First-principles data

the reaction Ni(CH2CHCH2)Cp(g) + 21 O3(g) → Ni(s) + 8 CO2(g) + 21 O2(g) + 5 H2O(g) / CCSD(T) with measured sublimation enthalpies / reaction enthalpy at 298 K: -79.80 eV
reaction ScCp3(g) + SiH4(g) → ScSi(s) + 3 CpH(g) + 1/2 H2(g) / CCSD(T) with measured sublimation enthalpies and rev-vdW-DF2's formation energy of the solid / reaction enthalpy at 298 K: 1.64 eV
reaction Ir(acac)(CO)2(g) + 3/2 N2H4(g) → Ir(s) + 3 HCN(g) + 4 CO(g) + 5 H2(g), acac: acetylacetonate / ωB97M(2) with measured sublimation enthalpies (remark: the same calculation in ωB97M-V missed its lab check) / reaction enthalpy at 298 K: 5.72 eV
the reaction 1/4 [Al(CH3)2Cl]2(g) + 1/4 [CuCl]4(g) → Cu(s) + 1/2 AlCl3(g) + CH3(g) / ωB97M(2) with measured sublimation enthalpies (remark: the same calculation in ωB97M-V missed its lab check) / reaction enthalpy at 298 K: 1.37 eV
reaction Ti(CH3)2Cp2(g) + Si2H6(g) → TiSi2(s) + 2 CpH(g) + 1/2 C2H4(g) + 2 H2(g) + CH4(g) / ωB97M-V with measured sublimation enthalpies and rev-vdW-DF2's formation energy of the solid (remark: this method missed its lab check) / reaction enthalpy at 298 K: -0.96 eV
the reaction WH2Cp2(g) + 4 H2(g) → W(s) + 5 C2H4(g) / ωB97M(2) with measured sublimation enthalpies (remark: the same calculation in ωB97M-V missed its lab check) / reaction enthalpy at 298 K: 0.53 eV
reaction Al(CH3CH(CH2)CH3)3(g) + 1/2 [CoCl2]2(g) → Co(s) + Al(CH3CH(CH2)CH3)Cl2(g) + 2 CH3C(CH2)CH3(g) + H2(g) / ωB97M-V with measured sublimation enthalpies (remark: this method missed its lab check) / reaction enthalpy at 298 K: -1.18 eV
net deposition reaction MoBr$_{4}$ (g) + 12 SiHCl$_{3}$ (g) -> MoSi$_{2}$ (s) + 4 SiBrCl$_{3}$ (g) + 6 SiCl$_{4}$ (g) + 6 H$_{2}$ (g) / CCSD(T) with measured sublimation enthalpies and rev-vdW-DF2's formation energy of the solid / reaction enthalpy at 298 K: -4.60 eV
reaction 2 Ni(iPr-dad)2(g) + 5 Al(CH3)2Cl(g) → Ni2Al3(s) + 3/2 AlCl3(g) + 1/2 AlCl(g) + 17 C2H2(g) + 8 HCN(g) + 26 H2(g), iPr-dad: 1,4-diisopropyl-1,4-diazabutadiene / ωB97M-V with measured sublimation enthalpies and rev-vdW-DF2's formation energy of the solid (remark: this method missed its lab check) / reaction enthalpy at 298 K: 54.31 eV
reaction RhCp(CO)2(g) + 29/4 O2(g) → Rh(s) + 7 CO2(g) + 5/2 H2O(g) / ωB97M(2) with measured sublimation enthalpies (remark: the same calculation in ωB97M-V missed its lab check) / reaction enthalpy at 298 K: -32.38 eV